Compound; System; Method; Remark; Quadrupole coupling C_Q of ¹⁷O [MHz]
amorphous In-Zn-O with In:Zn = 2:1; "O atom (bonded to 4 In; 3.78 Å from the defect) (the higher in coupling of 2 such) at interstitial H (charge -1; as a hydroxyl; nearest metals In at 2.4 Å, In at 2.7 Å, In at 2.7 Å, In at 2.8 Å and Zn at 2.8 Å)"; LAK on r²SCAN geometries; "such values missed their lab check; a learned potential made the glass; the structure isn't a minimum in HSE06; it may ionize in a larger cell; metals trap two of the electrons, and in HSE06 such forms are almost never as stable as charge +1"; 2.54